HSE06 run on DyN₃Tm₂ in P3̄m1 (remark: 4f levels left out) finished: calculated VBM–CBM gap = 0.94 eV
HSE06 run on FKNiO₄S in Pna2₁ finished: calculated VBM–CBM gap = 5.74 eV
GW (G0W0 from r2SCAN) run on O₇Sr₃Zr₂ in I4/mmm finished: calculated VBM–CBM gap = 5.44 eV
HSE06 run on Sr2AuBi in Fm-3m finished: calculated VBM–CBM gap = 0.65 eV
HSE06 run on PSeY in Pnma finished: calculated VBM–CBM gap = 0.34 eV
HSE06 run on BiPd₂Rh in P4/mmm finished: calculated VBM–CBM gap = 0.00 eV
r2SCAN+rVV10 run on Ba7Ga4Sb9 in Pmmn finished: calculated VBM–CBM gap = 0.00 eV
HSE06 run on Na₈O₆Pb in R3̄ finished: calculated VBM–CBM gap = 2.72 eV
r2SCAN+U run on Cl₄InU in C2/c finished: calculated VBM–CBM gap = 2.17 eV
HSE06 run on CdGaPS in R3m finished: calculated VBM–CBM gap = 2.13 eV
r2SCAN run on As₆PdRu in C2/m finished: calculated VBM–CBM gap = 0.00 eV
r2SCAN run on AsSi₅Y₈ in I4̄ finished: calculated VBM–CBM gap = 0.00 eV